First-principles data

Formula	Symmetry	Case	Theory	Remark	E_vac − E_CBM [eV]	lab value
Zr₂SSe₃	Cm, monoclinic	freestanding sheet, 3L	PBE0@PBE	-	4.5	-
cuprite red copper oxide	-	(111) surface, 9.7 Å thick film	LDA	-	4.5	Cu2O (cuprite, Pn-3m): electron affinity 3.1 eV (300 K, approximate value)
Bi₃SbSe₆	-	neutral Va_{Se} center (site 3 of 6) in a sheet, supercell size: 20 atoms	PBEsol	-	4.8	-
tungsten(IV) selenide	-	freestanding sheet	r2SCAN+rVV10	-	3.7	-
Zn₂SSe	R3m, rhombohedral	(11-20) surface, 3.9 Å thick film	LDA	-	3.2	-
HfSiC₂	-	film with its surfaces parallel to the (11-20) planes, thickness: approx. 10 Å, indexing: ordered cell	r2SCAN	-	2.8	-
wolframite InTaO4	P2/c	(001) surface, 5.2 Å film	r2SCAN+rVV10	-	3.8	-
tetragonal zircon bismuth vanadium tetraoxide	I4₁/amd, tetragonal	(110) surface, 10.3 Å thick film	PBEsol	-	5.2	-
3R-tungsten(IV) sulfide	-	freestanding sheet, 5L	LDA	doubtful	3.8	-
GaAlNAs	P3m1	(11-20) surface, 3.6 Å film	PBEsol+D3	-	3.3	-
GeS	-	sheet	PBE+D3	-	3.3	-
2H-indium monoarsenide	-	(11-20) surface, 8.6 Å thick film	PBEsol	-	4.0	InAs (F-43m): electron affinity 4.9 eV (300 K)
AlSc₄N₅	Immm, orthorhombic	(010) surface, 8.9 Å thick film	PBEsol	-	3.4	-
germanium	-	(111) surface, slab thickness 9.9 Å, H-passivated	LDA	-	3.4	-
aluminium arsenide	-	(110) surface, 16.2 Å thick film	LAK	-	4.1	AlAs (F-43m): electron affinity 3.5 eV (approximate value)
rutile germanium(IV) oxide	-	(110) surface, 12.5 Å thick film	HSE06@PBE	-	6.0	-
ZrSiC₂	R3m, rhombohedral	(11-20) surface, 9.9 Å thick film	PBE	-	2.9	-
beta-trisilicon tetranitride	P6₃/m, hexagonal	(0001) surface, 4.4 Å thick film	PBEsol	-	4.6	Si3N4 (amorphous): electron affinity 2.1 eV
SnS	Pnma	(110) surface, 5.6 Å film	LDA	-	4.6	SnS (Pnma): electron affinity 3.65 eV (single crystal, 300 K, XPS and IPES)
In₄Te₂SeS	Pm, monoclinic	freestanding sheet, 2L	PBE0+D4	-	3.9	-
CdI2-type stannic selenide	-	freestanding sheet, thickness 1 layer	r2SCAN+rVV10	-	5.3	SnSe2 (P-3m1): electron affinity 5.18 eV (n-type)
HgCd₃S₂Se₂	Cm, monoclinic	(010) surface, 10.8 Å thick film	PBE	-	4.5	-
AlGaS₃	C2/m, monoclinic	(001) surface, 6.9 Å thick film	LDA	-	5.0	-
InGaTe2	P63mc	sheet, 3 layers	PBEsol+D4	doubtful	4.2	-